Calculated properties

At the r²SCAN+SOC level, CsRbTlInTe2 in Pm shows a formation energy referenced to the Pm phases of Cs2TlInTe2 and Rb2TlInTe2 of -1.614 meV/atom.